According to ωB97X-D3(BJ), gaseous Pd(allyl)H⁺ (doublet, rearranged, cation of: (allyl)hydridopalladium) has an E_ZPE of 2.233 eV.